Simulation summary

Compound  Symmetry  System  Theory  Remark  Result
N on O's site in amorphous Ga-Zn oxide (Ga:Zn = 2:1)  -  at an O site originally bonded to Ga at 1.86 Å, Ga at 1.92 Å, Ga at 2.02 Å  DD-PBE0  a learned potential made the glass; not checked against measurements, and a related check on crystals missed; a single hole may be bound too weakly; one site in one model; includes a lasting rearrangement of the glass  transition level below conduction band (+1/0) 2.19 eV; transition level above valence band (+1/0) 1.89 eV
hexagonal magnesium diboride  -  -  DFT (r2SCAN)  not checked against measurements  share of the projected density of states at the Fermi level (Mg s orbitals) 4 %; share of the projected density of states at the Fermi level (Mg p orbitals) 3 %; share of the projected density of states at the Fermi level (Mg d orbitals) 1 %; share of the projected density of states at the Fermi level (B s orbitals) 1 %; share of the projected density of states at the Fermi level (B p orbitals) 91 %
gaseous PbCl  -  name: lead monochloride  ωB97X-D3(BJ)  -  Pb-Cl distance 2.448 Å
amorphous InZnO_x (In/Zn = 1/3)  -  O atom (bonded to 1 In and 3 Zn; 3.44 Å from the defect) at an O vacancy holding two H (charge 0; as two H on metals; the missing O was bonded to 1 In and 3 Zn; nearest metals Zn at 2.1 Å, Zn at 2.1 Å, Zn at 2.3 Å, In at 2.3 Å and Zn at 3.2 Å)  DFT (r2SCAN)  not checked against measurements; a learned potential made the glass; with the core hole its sign may differ  initial-state O 1s binding-energy shift (relative to its element's mean in the defect-free film) 0.30 eV; initial-state O 1s binding-energy shift (relative to the same atom without the defect) 0.13 eV
Al3Hf  I4/mmm, #139  aluminum-site vacancy, site of multiplicity 2 and symmetry 4/mmm, D022 structure  DFT (r2SCAN)  -  relaxation volume (108-site supercell) -2.1 Å³
rearranged form of amorphous SiO2 with OH, after adsorbing 0.7 HF per nm²  -  removal of one surface atom as H2O(g), 1.45 nm² cell  rev-vdW-DF2//r²SCAN+rVV10  not checked against measurements; a rebuilt layer, which a real surface needn't reach; an upper bound; one patch of a glass that a learned potential made  removal energy (at the easiest site found, with any ligands taken from the surface) 0.95 eV
4H-SiC  P63mc  vacancy of C next to a vacancy of Si, 4H polytype, charge 0, spin 1, on the hexagonal site of Si and the quasi-cubic site of C, about Cs symmetry, nucleus: Si with 4 C at 1.83 to 1.90 Å, 1.83 Å from the atom with the most spin, mean of 2 alike  DD-PBE0 on HSE06 geometries  the ground state is unsure  net spin on the atom (in its Voronoi cell) 0.011 electrons
gas-phase reaction HfI(NMe2)3 → HfI(NMe2)2 + NMe2  -  -  a collision-limit estimate on ωB97M(2)//PBE0-D3(BJ)  not checked against measurements  log10 of an upper bound on the high-pressure rate constant in s⁻¹ (200 °C) -25.4; log10 of an upper bound on the high-pressure rate constant in s⁻¹ (300 °C) -17.4; log10 of an upper bound on the high-pressure rate constant in s⁻¹ (400 °C) -11.7
(001) TiO2/ZrO2 SL (anatase)  -  1 and 1 cation planes in turn, stress-free, space group C2, the ideal anatase cell's axes a ≤ b, single domain at 0 K and fixed strain  r²SCAN+rVV10 with PBEsol's Born charges and ε∞  this method missed its lab check; the cell is polar, so this may be a frozen ferroelectric's response  mean static permittivity 37.1; static permittivity normal to the layers 25.8; static permittivity along a 42.6; static permittivity along b 42.6; static permittivity along c 26.1
the gas-phase dissociation ZrF2Cl2⁻ → ZrF2Cl⁻ + Cl  -  -  ωB97M-V//ωB97X-D3(BJ)  not checked against measurements  dissociation energy at 0 K 5.04 eV
IGZO  P2/m, #10  osmium incorporated on the gallium sublattice, with its cations ordered, in its lowest form at each charge  DFT (r2SCAN)  not checked against measurements  transition level above valence band (+3/+2) 0.36 eV; pressure coefficient of the transition level's height above the valence band (+3/+2) -35 meV/GPa; pressure coefficient of the transition level's depth below the conduction band (+3/+2) 55 meV/GPa
molybdenum  Im-3m, #229  step edge parallel to [0-11] (vicinal tilt toward (100)) between (211) terraces, unreconstructed, one layer high, from the vicinal (311) surface with terraces 7.2 Å wide, for the Mo atom with 10 neighbours within 3.25 Å  DFT (PBEsol)  -  outward displacement from the bulk site (normal to the vicinal surface) -0.11 Å; mean change in its bond lengths from the bulk -1.4 %; centre of its occupied d states (relative to the Fermi level) -2.14 eV
[LaF(OH)(H2O)6]⁺(aq)  -  distorted dodecahedral, singlet  ωB97M-V/SMD//B3LYP-D4 with no outer waters  -  Wiberg bond order from La to F 0.45; Wiberg bond order from La to hydroxide 0.49; lowest Wiberg bond order from La to water 0.17; highest Wiberg bond order from La to water 0.25
single Ti atom adsorbed on a free-standing 2H-MoS2 monolayer at +4% biaxial strain  -  -  rev-vdW-DF2  such values missed their lab check  transition level above valence band (+2/+1) -0.34 eV; transition level below conduction band (+2/+1) 1.24 eV; transition level relative to the vacuum level (+2/+1) -6.28 eV; transition level above valence band (+1/0) -0.23 eV; transition level below conduction band (+1/0) 1.13 eV; transition level relative to the vacuum level (+1/0) -6.16 eV
atomic H adsorbed on Ni/Si-terminated NiSi(111) precovered with 2.6 H per nm²  -  1.54 nm² cell  r²SCAN+rVV10//rev-vdW-DF2  the same calculation in rev-vdW-DF2 missed its lab check on clean surfaces; the layer rearranges into a higher form than its reference, and a lower one may exist; the clean surface's cell may differ in width  change in adsorption energy from the clean surface (positive if weaker) 0.43 eV
gas-phase reaction MoO(OtBu)4 → MoO(OH)(OtBu)3 + Me2C=CH2  -  -  ωB97M(2)//PBE0-D3(BJ)  not checked against measurements  reaction enthalpy at 298 K 64.2 kJ/mol